DFT-HSE06 run on (011)-oriented BaRuO4 surface (P2_1/c), outermost layer O, subsurface O and BaRu, from the bulk band edges finished: ionization energy = 6.30 eV
DFT-HSE06 run on (100)-oriented mullite-type Bi2Fe2Ga2O9 surface, outermost layer Bi, subsurface GaO, from the bulk band edges finished: ionization energy = 5.40 eV
r²SCAN+rVV10 run on (101)-oriented Ca3AlSb3 surface (Pnma), outermost layer a half layer of Ca2Sb2, subsurface Ca, from the bulk band edges finished: ionization energy = 3.24 eV
DFT-HSE06 run on (10-17)-oriented CaBiO3 surface (R3), outermost layer Bi, subsurface O, from the bulk band edges finished: ionization energy = 5.01 eV